double perovskite strontium aluminum tantalate (space group Fm-3m), neutral Sr vacancy, 40-atom supercell, referenced to the pure elements by PBE -> formation energy 8.13 eV
In5N2P3 (space group Cm), Ru substituting for In (site 4 of 5), 1 in 15 by PBEsol -> density of states within about 0.4 eV of the Fermi level 0.138 states/eV per atom